DFT results

gaseous AlC4H13N2 in the saturated vapor over solid Al2(C2H7N2)2(Me)4 (C2H7N2 has SMILES CN(C)[NH-]), molecular crystal, space group P-1, 1 formula unit per primitive cell, hypothetical packing copied from the Ga analogue | r2SCAN-D4//rev-vdW-DF2 (remark: the same calculation in rev-vdW-DF2 missed its lab check on differences between like compounds; melting and decomposition are ignored; this method overstates metal-organics' vapor pressures, on average over tenfold; a very soft mode may overstate the entropy and pressure) | mole fraction at the temperature giving a vapor pressure of 1 Torr 4.2e-11
gaseous MoF5 in the saturated vapor over solid Mo4F20, molecular crystal, space group C2/m, 1 formula unit per primitive cell | rev-vdW-DF2 (remark: this method missed its lab check on differences between like compounds; melting and decomposition are ignored; the crystal's vibrations may need more k-points; a very soft mode may overstate the entropy and pressure; this functional's sublimation energies depend on the pseudopotentials) | mole fraction at the temperature giving a vapor pressure of 1 Torr 1.4e-07
gaseous HfC8H24N4 in the saturated vapor over solid Hf2(NMe2)8, molecular crystal, space group C2/c, 2 formula units per primitive cell | r2SCAN-D4//rev-vdW-DF2 (remark: the same calculation in rev-vdW-DF2 missed its lab check on differences between like compounds; melting and decomposition are ignored; this method overstates metal-organics' vapor pressures, on average over tenfold; a very soft mode may overstate the entropy and pressure) | mole fraction at the temperature giving a vapor pressure of 1 Torr 1
gaseous Zn2(C5Me5)2 in the saturated vapor over solid Zn2(C5Me5)2, molecular crystal, space group P-1, 2 formula units per primitive cell | r2SCAN-D4//rev-vdW-DF2 (remark: the same calculation in rev-vdW-DF2 missed its lab check on differences between like compounds; melting and decomposition are ignored; this method overstates metal-organics' vapor pressures, on average over tenfold; a very soft mode may overstate the entropy and pressure) | mole fraction at the temperature giving a vapor pressure of 1 Torr 1
gaseous Ga2(C2H4S2)2(Me)2 in the saturated vapor over solid Ga2(C2H4S2)2(Me)2 (C2H4S2 has SMILES [S-]CC[S-]), molecular crystal, space group P-1, 1 formula unit per primitive cell | PBE0-D4//rev-vdW-DF2 (remark: the same calculation in rev-vdW-DF2 missed its lab check on differences between like compounds; melting and decomposition are ignored; this method overstates metal-organics' vapor pressures, on average over tenfold; a free molecule has an imaginary mode) | mole fraction at the temperature giving a vapor pressure of 1 Torr 0.91
gaseous SnF2 in the saturated vapor over solid Sn2F4, molecules joined by long bonds, space group C2/c, 4 formula units per primitive cell | r2SCAN-D4//rev-vdW-DF2 (remark: the same calculation in rev-vdW-DF2 missed its lab check on differences between like compounds; melting and decomposition are ignored) | mole fraction at the temperature giving a vapor pressure of 1 Torr 0.25
gaseous ZrCl4 in the saturated vapor over solid ZrCl4, chain structure, space group P2/c, 2 formula units per primitive cell | r2SCAN-D4//rev-vdW-DF2 (remark: the same calculation in rev-vdW-DF2 missed its lab check on differences between like compounds; melting and decomposition are ignored) | mole fraction at the temperature giving a vapor pressure of 1 Torr 1
gaseous InBr3 in the saturated vapor over solid InBr3, layered structure, space group C2/m, 2 formula units per primitive cell | r2SCAN-D4//rev-vdW-DF2 (remark: the same calculation in rev-vdW-DF2 missed its lab check on differences between like compounds; melting and decomposition are ignored; the volume may be wrong, to judge by measurements) | mole fraction at the temperature giving a vapor pressure of 1 Torr 0.27
gaseous Zn2(C8H18NO)2(Et)2 in the saturated vapor over solid Zn2(C8H18NO)2(Et)2 (C8H18NO has SMILES CC(CN(C)C)C(C)(C)[O-]), molecular crystal, space group P21/c, 2 formula units per primitive cell | r2SCAN-D4//rev-vdW-DF2 (remark: the same calculation in rev-vdW-DF2 missed its lab check on differences between like compounds; melting and decomposition are ignored; this method overstates metal-organics' vapor pressures, on average over tenfold) | mole fraction at the temperature giving a vapor pressure of 1 Torr 1
gaseous Nb2Cl6O2 in the saturated vapor over solid NbOCl3, chain structure, space group P-421m, 4 formula units per primitive cell | r2SCAN-D4//rev-vdW-DF2 (remark: the same calculation in rev-vdW-DF2 missed its lab check on differences between like compounds; melting and decomposition are ignored; the crystal's vibrations may need more k-points) | mole fraction at the temperature giving a vapor pressure of 1 Torr 9.2e-05
gaseous Al2(C7H10F6NO2)2(Me)4 in the saturated vapor over solid Al2(C7H10F6NO2)2(Me)4 (C7H10F6NO2 has SMILES COCCNCC([O-])(C(F)(F)F)C(F)(F)F), molecular crystal, space group P21/c, 2 formula units per primitive cell, hypothetical packing copied from the In analogue | r2SCAN+rVV10//rev-vdW-DF2 (remark: the same calculation in rev-vdW-DF2 missed its lab check on differences between like compounds; melting and decomposition are ignored) | mole fraction at the temperature giving a vapor pressure of 1 Torr 3.6e-08
gaseous AlC6H13O3 in the saturated vapor over solid Al2(C4H7O3)2(Me)4 (C4H7O3 has SMILES COC(=O)C(C)[O-]), molecular crystal, space group P21/c, 2 formula units per primitive cell, hypothetical packing copied from the Ga analogue | rev-vdW-DF2 (remark: this method missed its lab check on differences between like compounds; melting and decomposition are ignored; this method overstates metal-organics' vapor pressures, on average over tenfold; this functional's sublimation energies depend on the pseudopotentials) | mole fraction at the temperature giving a vapor pressure of 1 Torr 0.074